Computed values

DFT (r2SCAN) gives a complex of substitutional Al on the Si site and substitutional C on the Si site in beta-Si3N4 (charge -1) a Q_N (Bader, single atom at r = 0.8 Å from the defect centre) of -1.82 e, a Q_N (Bader, single atom at r = 1.8 Å from the defect centre) of -1.85 e, a q_Bader(N) averaged over 2 atoms 2.5 Å from the defect center of -2.32 e, a Q_Si (Bader, single atom at r = 2.5 Å from the defect centre) of 3.07 e, a q_Bader(N) averaged over 2 atoms 2.6 Å from the defect center of -1.84 e and a Q_N (Bader, single atom at r = 3.1 Å from the defect centre) of -2.31 e.